DFT results

r2SCAN+D3(BJ) predicts that Zr3TiP2Se4 (Pm) has a mean Ti–neighbor distance (6 nearest neighbors) of 2.560 Å and a mean Zr–neighbor distance (6 nearest neighbors) of 2.650 Å.

r2SCAN+D3(BJ)-ATM predicts that Rb3YCl6 (R-3) has a volume of 34.7 A^3/atom.